SrPaCl6 (strontium protactinium chloride) (space group R-3, rhombohedral) was studied in r²SCAN+rVV10, where its nearest neighbours (Pa–Cl) equals 2.65 Å and its nearest neighbours (Sr–Cl) equals 2.89 Å.
Sr2PdCu3As4 (strontium palladium copper arsenide) (space group P-4m2, tetragonal) was studied in r2SCAN, where its nearest neighbours (Cu–As) equals 2.45 Å, its nearest neighbours (Pd–As) equals 2.55 Å and its nearest neighbours (Sr–As) equals 3.29 Å.
the Hf-Pd compound Hf3Pd4 (space group R-3, rhombohedral) was studied in r2SCAN, where its nearest neighbours (Hf–Pd) equals 2.69 Å and its nearest neighbours (Pd–Pd) equals 2.77 Å.
the Cu-In-Sn compound Cu4In3Sn (space group Pmm2, orthorhombic) was studied in r2SCAN, where its nearest neighbours (Cu–Cu) equals 2.51 Å, its nearest neighbours (Cu–In) equals 2.69 Å and its nearest neighbours (Cu–Sn) equals 2.70 Å.
K7O2Br3 (space group I4/mmm, tetragonal) was studied in r²SCAN+rVV10, where its nearest neighbours (K–O) equals 2.52 Å and its nearest neighbours (K–Br) equals 3.30 Å.
Within r²SCAN+rVV10, BiAlSCl4 (space group I-4, tetragonal) is found to have a nearest neighbours (Al–Cl) of 2.12 Å and a nearest neighbours (Bi–S) of 2.65 Å.
Pd16Se7 (palladium selenide) (space group I-43m, cubic) was studied in r2SCAN, where its nearest neighbours (Pd–Se) equals 2.38 Å.
Within r2SCAN, the Cu-Al compound CuAl (space group Pmmn, orthorhombic) is found to have a nearest neighbours (Cu–Al) of 2.56 Å.
Co3RhPt4 (space group Pmma) was studied in r2SCAN, where its nearest neighbours (Pt–Pt) equals 2.64 Å, its nearest neighbours (Co–Pt) equals 2.65 Å, its nearest neighbours (Co–Rh) equals 2.66 Å and its nearest neighbours (Co–Co) equals 2.67 Å.
Rb2Sr2NpO6 (rubidium strontium neptunium oxide) (space group C2/m, monoclinic) was studied in r2SCAN, where its nearest neighbours (Np–O) equals 2.08 Å, its nearest neighbours (Sr–O) equals 2.49 Å and its nearest neighbours (Rb–O) equals 2.88 Å.
Rb3TlF6 (rubidium thallium fluoride) (space group I4/mmm, tetragonal) was studied in r2SCAN, where its nearest neighbours (Tl–F) equals 2.13 Å and its nearest neighbours (Rb–F) equals 2.62 Å.
C7H4N4S (space group P2_1/c, monoclinic) was studied in r²SCAN+rVV10, where its nearest neighbours (H–N) equals 1.05 Å, its nearest neighbours (C–H) equals 1.08 Å, its nearest neighbours (C–N) equals 1.16 Å, its nearest neighbours (N–N) equals 1.29 Å, its nearest neighbours (C–C) equals 1.37 Å and its nearest neighbours (C–S) equals 1.70 Å.